Mo2CB (R-3m) by LDA => cell parameter a 3.105 Å, c-axis length 15.06 Å
GaIn3Se3Te (P3m1) by PBE+D3(BJ) => cell parameter a 4.041 Å, c-axis length 16.75 Å
η2-AlCu (C2/m) by GGA-PBEsol => cell parameter a 11.95 Å, b 4.058 Å, c-axis length 6.829 Å
MgO2Zn (R-3m), N_O, in-plane biaxial strain of -1.5%, (0001) orientation (pseudocubic {111}), 1-in-26 substitution by GGA-PBEsol => cell parameter a 2.962 Å, c-axis length 14.78 Å, mean dopant-site bond length (CN = 6) 2.098 Å, change in average atomic volume 0.239 %